{"formula": "CH3OH(ads) on PF3-precovered Rh(111) with a PF3 areal density of 3.0 × 10^14 cm⁻²", "case": "supercell area of 1.01 nm²", "xc": "rev-vdW-DF2", "remark": "this method missed its lab check on clean surfaces", "adsorbate binding energy (negative = attractive) [eV]": -0.78, "adsorption energy relative to that on the clean surface (positive = destabilized) [eV]": -0.12}
{"formula": "SiH4 adsorbed on the Mo(110) surface with 2.3 preadsorbed Cp ligands per nm²", "case": "supercell area of 1.75 nm²", "xc": "r²SCAN+rVV10//rev-vdW-DF2", "remark": "the same calculation in rev-vdW-DF2 missed its lab check on clean surfaces; an adsorbed state may be short-lived; it may split as it lands", "adsorbate binding energy (negative = attractive) [eV]": -2.85}
{"formula": "SiH3N(CH3)2 on Si-terminated C54 TiSi2(111) with preadsorbed N(CH3)2 (3.7 nm⁻²)", "case": "supercell area of 1.36 nm²", "xc": "RPBE//rev-vdW-DF2", "remark": "the same calculation in rev-vdW-DF2 missed its lab check on clean surfaces; an adsorbed state may be short-lived; it may split as it lands", "adsorbate binding energy (negative = attractive) [eV]": 0.26}
{"formula": "Si2H6 adsorbed on the Cl-precovered (6.9 nm⁻²), Ni/Si-terminated NiSi(111) surface", "case": "supercell area of 1.16 nm²", "xc": "optB88-vdW//rev-vdW-DF2", "remark": "the same calculation in rev-vdW-DF2 missed its lab check on clean surfaces", "adsorbate binding energy (negative = attractive) [eV]": -0.49}
{"formula": "Ir(MeCp)(chd) adsorbed on Ir(211) precovered with 7.7 CO per nm²", "case": "1.82 nm² cell, chd: 1,3-cyclohexadiene", "xc": "RPBE//rev-vdW-DF2", "remark": "the same calculation in rev-vdW-DF2 missed its lab check on clean surfaces; an adsorbate's ring lies on the surface, and has nearly left its metal", "adsorbate binding energy (negative = attractive) [eV]": 3.52}
{"formula": "WF6 on GaN(10-10) with NH2 on all top Ga sites and H on all top N sites, one per site", "case": "adsorbed without dissociation, 1.01/nm²", "xc": "RPBE-D3//r²SCAN+rVV10", "remark": "not checked against measurements; a bond of the surface opens", "electronic adsorption energy ΔE_ads, exothermic negative [eV]": -1.09}
{"formula": "Mo(C6H6)2 adsorbed on bare W(110)", "case": "coverage 0.88 per nm², intact", "xc": "rev-vdW-DF2", "remark": "the same calculation in r2SCAN+rVV10 missed its lab check; partly dissociated, with a bond stretched by over 18%", "electronic adsorption energy ΔE_ads, exothermic negative [eV]": -4.02}
{"formula": "MoCl4 adsorbed on the Si-terminated (112) surface of tetragonal MoSi2 precovered with Si at 16.9 nm⁻²", "case": "supercell area of 1.24 nm²", "xc": "RPBE//rev-vdW-DF2", "remark": "the same calculation in rev-vdW-DF2 missed its lab check on clean surfaces; the surface itself rearranges; the layer rearranges into a lower form than its reference; the layer has a lower arrangement that the search missed", "adsorbate binding energy (negative = attractive) [eV]": -0.98}
{"formula": "Ru(C2H5)Cp(CO)2 adsorbed on Ru(10-15) precovered with 11.8 H per nm²", "case": "supercell area of 1.69 nm²", "xc": "r²SCAN+rVV10//rev-vdW-DF2", "remark": "the same calculation in rev-vdW-DF2 missed its lab check on clean surfaces", "adsorbate binding energy (negative = attractive) [eV]": -2.59}
{"formula": "AlCl3 adsorbate on Ni(111)", "xc": "rev-vdW-DF2", "remark": "this method missed its lab check; some starts fell apart, so it may be short-lived", "adsorbate binding energy (negative = attractive) [eV]": -1.83, "formation energy (reference species: Al(s), HCl(g), H2(g)) [eV]": -4.83}
{"formula": "Al(CH3)2Cl adsorbed on an aluminum-terminated RuAl(100) slab precovered with 16.7 oxygen atoms per nm²", "case": "supercell area of 1.07 nm²", "xc": "r²SCAN+rVV10//rev-vdW-DF2", "remark": "the same calculation in rev-vdW-DF2 missed its lab check on clean surfaces; the surface itself rearranges; the layer rearranges into a lower form than its reference; it may split as it lands; the layer has a lower arrangement that the search missed", "adsorbate binding energy (negative = attractive) [eV]": -2.95}
{"formula": "SiMe3(NMe2) adsorbed on fluorinated monoclinic ZrO2(001), with 7.5 bridging F per nm²", "case": "adsorbed without dissociation, 0.93/nm²", "xc": "r²SCAN+rVV10", "remark": "not checked against measurements", "electronic adsorption energy ΔE_ads, exothermic negative [eV]": -1.25}
{"formula": "SiH2(NEt2)2 adsorbed on α-cristobalite SiO2(101) with 4.9 F per nm²", "case": "adsorbed without dissociation, 0.61/nm²", "xc": "ωB97M-V//r²SCAN+rVV10", "remark": "not checked against measurements", "electronic adsorption energy ΔE_ads, exothermic negative [eV]": -0.65}
{"formula": "CH3CH2CH2CH3 on Al-terminated Ni2Al3(10-11)", "xc": "r²SCAN+rVV10//rev-vdW-DF2", "remark": "the same calculation in rev-vdW-DF2 missed its lab check", "adsorbate binding energy (negative = attractive) [eV]": -0.39, "ΔE_form (ref. CH4(g) and H2(g)) [eV]": 1.83}
{"formula": "atomic Cl on tetragonal-phase WSi2(112), Si termination, precovered by 4.0 N(CH3)2 groups per nm²", "case": "supercell area of 1.24 nm²", "xc": "r²SCAN+rVV10//rev-vdW-DF2", "remark": "the same calculation in rev-vdW-DF2 missed its lab check on clean surfaces", "adsorbate binding energy (negative = attractive) [eV]": -3.79, "adsorption energy relative to that on the clean surface (positive = destabilized) [eV]": 0.14}
{"formula": "SiCl4* on Si-terminated CoSi2(111) at a preadsorbed Cp coverage of 3.4 nm⁻²", "case": "supercell area of 1.49 nm²", "xc": "r²SCAN+rVV10//rev-vdW-DF2", "remark": "the same calculation in rev-vdW-DF2 missed its lab check on clean surfaces; the search may have missed a lower arrangement of the layer", "adsorbate binding energy (negative = attractive) [eV]": -0.46}